| compound | space group | system | functional | remark | result |
|---|---|---|---|---|---|
| W on Se's site beside a vacancy of Se across the layer in free-standing monolayer 2H-WSe2 | - | - | dielectric-dependent range-separated hybrid r²SCAN | such values missed their lab check | (2+/+) charge transition level above the VBM -0.20 eV; (2+/+) charge transition level below the CBM 2.78 eV; (+2/+1) charge transition level relative to the vacuum level -5.97 eV; (+/0) charge transition level above the VBM 0.66 eV; (+/0) charge transition level below the CBM 1.92 eV; (+1/0) charge transition level relative to the vacuum level -5.11 eV |
| orthorhombic ordered Hf0.5Zr0.5O2 | Cmmm | In on the Hf site | r²SCAN with HSE06 band edges + a polaron self-interaction correction | the host's gap may be too narrow; this method missed its lab check | (0/-) charge transition level above the VBM 0.66 eV; (0/-) charge transition level below the CBM 4.64 eV |